With HSE, we obtain for a neutral Zr vacancy (site 1 of 2) in Zr3NbC4 (Cmmm) (32-atom cell, from the pure elements) (remark: doubtful: it includes the strain energy of another functional's geometry) an energy of formation of 8.31 eV. Calculations on ScZnIn (P6$_{3}$mc) with BEEF-vdW yield a density of electronic states g(E) within roughly 0.2 eV on either side of the Fermi level of 0.262 states/eV per atom. With HSE, we obtain for Fr$_{2}$MgF$_{4}$ (100) (I4/mmm) (8.4 Å film) a surface energy per unit area of 0.26 J/m². Calculations on FeCo$_{2}$Pt (I$\bar{4}$m2) with GGA-PBEsol (remark: without LO-TO splitting) yield a highest Γ-point phonon frequency of 249 cm-1. Calculations on Zn substituting for In in SrIn2P2 (R-3m) (1 in 14) with DFT-LDA yield a calculated energy separation between the highest filled and lowest empty states of 0.000 eV. With optB88-vdW, we obtain for GaAl$_{2}$P$_{3}$ (10$\bar{1}$0) (P31m) (11.6 Å film) an E$_{vac}$ − E$_{CBM}$ of 4.16 eV. Calculations on ordered BeGeP$_{0.5}$Sb$_{1.5}$ (C2) with r²SCAN yield a mean interatomic distance between antimony and its 4 nearest neighbouring atoms of 2.548 angstrom. Calculations on a (110)-oriented film of GaGe$_{2}$Bi (about 8 Å thick) with GGA-PBEsol yield a density of electronic states g(E) within roughly 0.2 eV on either side of the Fermi level of 0.221 states/eV per atom.